Calculated properties

Task: estimate the r²SCAN result for Sr$_2$Ag$_4$GaAl$_3$ [No. 115].
Answer: imaginary part of the dielectric constant due to interband transitions at 0.5 eV 86, imaginary part of the dielectric constant due to interband transitions at 0.75 eV 48, imaginary part of the dielectric constant due to interband transitions at 1 eV 28, imaginary part of the dielectric constant due to interband transitions at 1.25 eV 25, imaginary part of the dielectric constant due to interband transitions at 1.5 eV 22 and imaginary part of the dielectric constant due to interband transitions at 2 eV 11

Q: What does r²SCAN give for Ni$_6$Ga$_8$Si [No. 148]?
A: The imaginary part of the dielectric constant due to interband transitions at 0.5 eV is 28, the imaginary part of the dielectric constant due to interband transitions at 0.75 eV is 9.2, the imaginary part of the dielectric constant due to interband transitions at 1 eV is 12, the imaginary part of the dielectric constant due to interband transitions at 1.25 eV is 19, the imaginary part of the dielectric constant due to interband transitions at 1.5 eV is 20 and the imaginary part of the dielectric constant due to interband transitions at 2 eV is 18.

Task: estimate the r²SCAN result for ZrCuSn2 [P4/nmm].
Answer: imaginary part of the dielectric constant due to interband transitions at 3 eV 21 and imaginary part of the dielectric constant due to interband transitions at 5 eV 11

Q: What does r²SCAN give for Ba2Pd4InSn [P-3m1]?
A: The imaginary part of the dielectric constant due to interband transitions at 3 eV is 5.9 and the imaginary part of the dielectric constant due to interband transitions at 5 eV is 4.4.

Q: What does r²SCAN give for Sc$_4$Ni$_2$C$_5$ [No. 25]?
A: The imaginary part of the dielectric constant due to interband transitions at 0.5 eV is 18, the imaginary part of the dielectric constant due to interband transitions at 0.75 eV is 11, the imaginary part of the dielectric constant due to interband transitions at 1 eV is 8.6, the imaginary part of the dielectric constant due to interband transitions at 1.25 eV is 11, the imaginary part of the dielectric constant due to interband transitions at 1.5 eV is 12 and the imaginary part of the dielectric constant due to interband transitions at 2 eV is 18.

Q: What does r²SCAN give for LaIrGa2 [P21/m]?
A: The imaginary part of the dielectric constant due to interband transitions at 3 eV is 14 and the imaginary part of the dielectric constant due to interband transitions at 5 eV is 8.2.

Q: What does r²SCAN give for BaPd$_8$As$_4$ [No. 87]?
A: The imaginary part of the dielectric constant due to interband transitions at 0.5 eV is 66, the imaginary part of the dielectric constant due to interband transitions at 0.75 eV is 45, the imaginary part of the dielectric constant due to interband transitions at 1 eV is 42, the imaginary part of the dielectric constant due to interband transitions at 1.25 eV is 32, the imaginary part of the dielectric constant due to interband transitions at 1.5 eV is 22 and the imaginary part of the dielectric constant due to interband transitions at 2 eV is 13.

Q: What does r²SCAN give for Hf$_2$Pd$_4$Au$_3$ [No. 12]?
A: The imaginary part of the dielectric constant due to interband transitions at 3 eV is 17 and the imaginary part of the dielectric constant due to interband transitions at 5 eV is 10.